DFT results

Calculations on the Sr4As2O(001) (I4/mmm)/SnO2(100) (P4_2/mnm) interface with r2SCAN+rVV10 with HSE06 band edges yield a VBM of Sr4As2O relative to SnO2 of 2.78 eV and a CBM of Sr4As2O relative to SnO2 of 1.68 eV.

Calculations on Ni(111) bonded to matlockite-type BiOCl(001) with r2SCAN+rVV10 (remark: this method failed a lab check: a work of adhesion's change between two substrates) yield a work of separation of 0.500 J/m2, an adhesion energy Wad (capped at twice the metal's surface energy) of 0.505 J/m2 and a contact angle of 143 °.

With r2SCAN+rVV10, we obtain for HfN(100) (Fm-3m) deposited on CuAlO2(01-12) (R-3m) (remark: this method failed a lab check: work of separation) a work of separation of 1.22 J/m2.

Calculations on SiSe2(010) (Ibam) deposited on Sr3Sn2O7(100) (Cmcm), lattice match 2 with r2SCAN+rVV10 yield a work of separation of 0.299 J/m2, a minimum distance across the interface d_min of 3.09 Å and an interfacial dipole of 0.417 eV.

Calculations on the MoS2(0001) (P6_3/mmc)/ScAl3N4(010) (Cm) [wurtzite (11-20)] interface with r2SCAN+rVV10 with HSE06 band edges yield a VBM of MoS2 relative to ScAl3N4 of 0.562 eV and a CBM of MoS2 relative to ScAl3N4 of -3.03 eV.

With r2SCAN, we obtain for Nb3Pb on amorphous Al2O3 (remark: a learned potential made the glass; this method failed a lab check: effective work function on HfO₂) an effective work function (EWF) of 4.15 eV.

With r2SCAN+rVV10 with HSE06 band edges, we obtain for Fm-3m Al(111) on R-3m RbLaO2(0001) (remark: this method failed a lab check: a barrier's change between two metals on one substrate) an electron barrier height of 4.04 eV and a hole barrier height of 0.703 eV.

With r2SCAN+rVV10, we obtain for NaCl(100) (Fm-3m) deposited on Ba3MgNb2O9(01-11) (P-3m1) a work of separation of 1.07 J/m2, a minimum distance across the interface d_min of 2.47 Å and an interfacial dipole of 0.256 eV.

With r2SCAN+rVV10, we obtain for NiSi(011) (Pnma) deposited on CoSi2(111) (Fm-3m) a work of separation of 2.94 J/m2, a minimum distance across the interface d_min of 2.23 Å and a contact potential difference of -0.443 eV.

With a dielectric-dependent hybrid with spin–orbit coupling, we obtain for the interface of β-Al1.25In0.25Ga0.5O3 with β-Al1.5In0.25Ga0.25O3, (−201) orientation, at the in-plane lattice constant of β-Al1.5Ga0.5O3 (remark: this method failed a lab check: barrier for holes) a VBM of β-Al1.25In0.25Ga0.5O3 relative to β-Al1.5In0.25Ga0.25O3 of 0.0716 eV.

Calculations on I41/amd NbBO4(100) on P63/mmc MoTe2(0001) with r2SCAN+rVV10 yield a work of separation of 0.352 J/m2, a minimum distance across the interface d_min of 3.21 Å and an interfacial dipole of 0.161 eV.

Calculations on the KCl(100) (Fm-3m)/SrCuAs(10-10) (P6_3/mmc) interface with r2SCAN+rVV10 with HSE06 band edges yield a VBM of KCl relative to SrCuAs of -6.00 eV and a CBM of KCl relative to SrCuAs of 0.0705 eV.

With r2SCAN, we obtain for Fe3Co3Si2 (R3m) a shear modulus G of 126 GPa and an E of 322 GPa.

With r2SCAN+rVV10, we obtain for Pd(001) bonded to Mo-ended tungsten carbide-type MoC(0001) a work of separation of 5.14 J/m2, an adhesion energy Wad (capped at twice the metal's surface energy) of 4.20 J/m2, a contact angle of 0 ° and an interface distance d_int of 2.09 Å.

With r2SCAN, we obtain for a (11-1)-oriented surface of NiTeO4 (P2_1/c) a surface energy per unit area of 1.0 J/m2.

Calculations on Fm-3m ZrN(100) on Fm-3m SrTe(100) with r2SCAN+rVV10 (remark: this method failed a lab check: work of separation) yield a work of separation of 0.552 J/m2.

With r2SCAN+rVV10, we obtain for Im-3m K(110) on Fm-3m Ag(111), fit 2 a work of separation of 0.969 J/m2, a minimum distance across the interface d_min of 3.10 Å and a contact potential difference of -2.11 eV.

With r2SCAN+rVV10, we obtain for IrF3(0001) (R-3c) deposited on MoTe2(0001) (P6_3/mmc) a work of separation of 0.747 J/m2, a minimum distance across the interface d_min of 2.47 Å and an interfacial dipole of 2.52 eV.

Calculations on the GeTe(11-20) (R3m)/TiS2(0001) (P-3m1) interface with r2SCAN+rVV10 with HSE06 band edges yield a VBM of GeTe relative to TiS2 of 0.470 eV and a CBM of GeTe relative to TiS2 of 0.561 eV.

Calculations on Cu with Ba in solid solution (600 K) with r2SCAN yield a Gibbs free energy of grain boundary segregation of -2.27 eV, a most negative segregation energy of -2.83 eV and a misfit volume ΔV of 25.4 Å^3.

With r2SCAN+rVV10, we obtain for TaN(10-10) (P-62m) deposited on MgAl2O4(111) (Fd-3m) a minimum distance across the interface d_min of 1.90 Å.

With r2SCAN+rVV10 with HSE06 band edges, we obtain for the ZrS2(0001) (P-3m1)/CaTe(100) (Fm-3m) interface, lattice match 2 a VBM of ZrS2 relative to CaTe of -1.39 eV and a CBM of ZrS2 relative to CaTe of -1.74 eV.

Calculations on TiS2(0001) (P-3m1) deposited on K2SnCl6(111) (Fm-3m) with r2SCAN+rVV10 yield a work of separation of 0.254 J/m2, a minimum distance across the interface d_min of 3.53 Å and an interfacial dipole of -0.000236 eV.

With r2SCAN+rVV10 with HSE06 band edges, we obtain for HfNCl on WS2 (remark: this method failed a lab check: barrier for holes) a VBM of WS2 relative to HfNCl of 1.62 eV.

Calculations on ScOBr on Sb2Te3 with r2SCAN+rVV10 yield an interface binding energy of 10.8 meV/Å^2, a vertical distance between the layers of 3.60 Å and an interfacial dipole of -0.0656 eV.

With r2SCAN+rVV10 with HSE06 band edges, we obtain for an Al(110) contact to 1L WSSe (S side down) (remark: this method failed a lab check: a barrier's change between two contacts, against spectra) an electron barrier height of 0.277 eV and a hole barrier height of 1.65 eV.

With r2SCAN+rVV10, we obtain for BeSiN2(010) (Pna2_1) deposited on Al2O3(01-12) (R-3c) a work of separation of 3.32 J/m2, a minimum distance across the interface d_min of 1.65 Å and an interfacial dipole of 1.16 eV.

Calculations on the SrWO4(112) (I4_1/a)/KLuS2(0001) (R-3m) interface with r2SCAN+rVV10 with HSE06 band edges yield a VBM of SrWO4 relative to KLuS2 of -5.20 eV and a CBM of SrWO4 relative to KLuS2 of -2.53 eV.

Calculations on NdGa2(10-12) (P6/mmm) on RbCaF3(100) (Pm-3m) with r2SCAN+rVV10 with HSE06 band edges (remark: this method failed a lab check: a barrier's change between two metals on one substrate; 4f levels left out) yield an electron barrier height of 1.12 eV and a hole barrier height of 7.60 eV.

Calculations on the TbN(100) (Fm-3m)/ZrO2(110) (Fm-3m) interface with r2SCAN+rVV10 with HSE06 band edges (remark: 4f levels left out) yield a VBM of TbN relative to ZrO2 of 2.25 eV and a CBM of TbN relative to ZrO2 of -2.01 eV.

With r2SCAN+rVV10, we obtain for YOF(0001) (R-3m) deposited on PbTiO3(100) (Pm-3m) a work of separation of 0.661 J/m2, a minimum distance across the interface d_min of 2.11 Å and an interfacial dipole of -0.260 eV.

Calculations on P-3m1 Ho2O2Se(0001) on P63/mmc MoSe2(0001) with r2SCAN+rVV10 with HSE06 band edges (remark: 4f levels left out) yield a VBM of Ho2O2Se relative to MoSe2 of 0.612 eV and a CBM of Ho2O2Se relative to MoSe2 of 2.17 eV.